Calculated properties

- thermal Ru ALD (precursor: Ru(acac)2(CO)2, reactant: (CH3)3CNH2, substrate: Ru(0001)), doses: 10 Pa for 2 s then 100 Pa for 10 s, with 5 s purges, acac: acetylacetonate: a mean-field microkinetic model on optB88-vdW//rev-vdW-DF2 (worse than guessing on published processes) (remark: this model missed its lab check; the model has no sink for the precursor's carbon, so any that stays limits growth; no growth of Ru, with solid C favoured; that may be false, as this functional puts deposition too far uphill) net per-cycle Ru growth at 100 °C 0.00 atoms/nm², net per-cycle Ru growth at 200 °C 0.00 atoms/nm², net per-cycle Ru growth at 300 °C 0.00 atoms/nm², net per-cycle Ru growth at 400 °C 0.00 atoms/nm²